{"compound": "monoclinic HfO2", "space_group": "P21/c, No. 14", "system": "S_O–V_O, charge +1, spin 1/2, on the O site with 3 Hf at a mean 2.08 Å and the O site with 3 Hf at a mean 2.08 Å, about C1 symmetry, nucleus: Hf with 5 O at 2.07 to 2.16 Å and 1 S at 2.37 Å, 3.56 Å from the atom with the most spin", "method": "HSE06", "net spin on the atom (in its Voronoi cell) [electrons]": 0.123, "net s spin on the atom (in its PAW sphere) [electrons]": 0.001, "net p spin on the atom (in its PAW sphere) [electrons]": 0.003, "net d spin on the atom (in its PAW sphere) [electrons]": 0.055}
{"compound": "4H-SiC", "system": "vanadium substitutional on Si complexed with F at an interstitial site, 4H polytype, charge -1, spin 1/2, on the hexagonal site of Si, about Cs symmetry, nucleus: Si with 4 C at 1.89 to 1.91 Å, 3.11 Å from the atom with the most spin, mean of 2 alike", "method": "DD-PBE0 on HSE06 geometries", "remark": "a mean over unlike nuclei or directions", "net spin on the atom (in its Voronoi cell) [electrons]": 0.005}